{"formula": "AlVRh2", "sg": "P4/mmm, No. 123", "xc": "r²SCAN", "rhodium 4d density of states at the Fermi energy per eV per rhodium atom": 0.30, "vanadium 3d density of states at the Fermi energy per eV per vanadium atom": 0.94, "aluminum 3p density of states at the Fermi energy per eV per aluminum atom": 0.098}